DFT results

Crystal	Space group	System	Theory	min. optical phonon freq. at Γ (imag. as negative) [cm⁻¹]
ZrPtGe	F-43m	-	PET-OMat-S (machine-learned potential)	167.3
Mg3Sn2O5	Immm	-	DFT (PBE)	-56.43
Ba2AlTaO6	Fm-3m	-	AM05	138.7
CuCrTe2	P-4m2	-	SevenNet-0 (machine-learned potential)	50.54
fluorite-type Al2Cu	Fm-3m	-3% equibiaxial strain in (001)	PET-OMat-S (machine-learned potential)	245.5
ordered PbTe0.25Se0.75	Pm-3m	-3.6% [111] uniaxial strain, lateral dimensions fixed	DFT (PBEsol)	17.21
TaAs	I41md	+0.5% equibiaxial strain in (001)	DFT (PBEsol)	119.4
rock-salt TiC	Fm-3m	+1.5% biaxial strain in the (001) plane	DFT (PBE)	475.8
AlGaP2	P-4m2	-0.75% uniaxial strain along [110]	DFT-LDA	116.0
InGaAlAs3	P3m1	-	PET-MAD-S 1.6+D3(BJ) (machine-learned potential)	46.53
NiRu	P4/mmm	with the lattice vectors of NiFe	SevenNet-l3i5 (machine-learned potential)	198.1
RuO2	P42/mnm	-	r2SCAN meta-GGA	182.2